Computed values

| Compound | Symmetry | Case | Method | Result |
|---|---|---|---|---|
| monoclinic ordered ZrS0.5Se1.5 | C2/m | - | rVV10 | average volume per atom 25.4 Å3/atom |
| rhombohedral YNiAuZn | R3m | ε_biax = +2.25% in the (0001) plane | HSE06 | theoretical VBM–CBM gap 0.00 eV |
| hexagonal CoNi5 | P-62m | lattice fixed to that of CoPd5 | LDA | net magnetization 0.88 μ_B/atom |
| HfTiCN | I41md | - | r²SCAN | formation energy -1.52 eV per atom |